Computed values

NaSrPd4Si4 (space group P4/mmm) by r2SCAN meta-GGA => G-modulus 38 GPa, Young's modulus E 102 GPa
Lu₅Ge₃ (space group #140) by r2SCAN meta-GGA => G-modulus 47 GPa, Young's modulus E 116 GPa
ScHf5S8 (space group Cm) by r2SCAN meta-GGA => G-modulus 53 GPa, Young's modulus E 135 GPa
Ti(PO₃NH₃)(PO₄) (space group #143) by r2SCAN+D4 => G-modulus 35 GPa, Young's modulus E 81 GPa
Ni₃InPbS₂ (space group #166) by r2SCAN meta-GGA => G-modulus 34 GPa, Young's modulus E 89 GPa
Fe2Ni7 (space group P-31m) by r2SCAN meta-GGA => G-modulus 90 GPa, Young's modulus E 236 GPa
MnNi₃Si₈ (space group #221) by r2SCAN meta-GGA => G-modulus 69 GPa, Young's modulus E 181 GPa
CaBe₂N₂ (space group #140) by r2SCAN meta-GGA => G-modulus 70 GPa, Young's modulus E 175 GPa
Rb₂BeSiS₄ (space group #15) by r2SCAN meta-GGA => G-modulus 19 GPa, Young's modulus E 48 GPa
In₃Te₄Se (space group #166) by r2SCAN+rVV10 => G-modulus 5 GPa, Young's modulus E 15 GPa
Ba₂SiS₃F₂ (space group #62) by r2SCAN+rVV10 => G-modulus 26 GPa, Young's modulus E 67 GPa
La₃AsTe₃ (space group #198) by r2SCAN meta-GGA => G-modulus 30 GPa, Young's modulus E 75 GPa
Zr₂₀PbBiSb₁₂N₂ (space group #157) by r2SCAN meta-GGA => G-modulus 41 GPa, Young's modulus E 110 GPa
B₃AsO₆ (space group #19) by r2SCAN+rVV10 => G-modulus 16 GPa, Young's modulus E 37 GPa
BaSc₈SnSb₄Te₅ (space group #10) by r2SCAN meta-GGA => G-modulus 27 GPa, Young's modulus E 69 GPa
Ti₂W₃N₅ (space group #5) by r2SCAN meta-GGA => G-modulus 261 GPa, Young's modulus E 634 GPa
ordered Ba₀.₂Ca₀.₈O (space group #166) by r2SCAN meta-GGA => G-modulus 67 GPa, Young's modulus E 166 GPa
Na₂SiAs₂ (space group #72) by r2SCAN+rVV10 => G-modulus 12 GPa, Young's modulus E 31 GPa
Sc₃Re₂Si₃ (space group #63) by r2SCAN meta-GGA => G-modulus 41 GPa, Young's modulus E 111 GPa
RbBiTe₂ (space group #166) by r2SCAN meta-GGA => G-modulus 16 GPa, Young's modulus E 40 GPa
Li₂Cr₂O₇ (space group #43) by r2SCAN+rVV10 => G-modulus 19 GPa, Young's modulus E 49 GPa
CsNaMnAs₂O₆ (space group #4) by r2SCAN+U => G-modulus 11 GPa, Young's modulus E 31 GPa
CsSc₁₀Te₁₂ (space group #147) by r2SCAN meta-GGA => G-modulus 30 GPa, Young's modulus E 76 GPa
SbSI (space group #164) by r2SCAN+D4 => G-modulus 11 GPa, Young's modulus E 28 GPa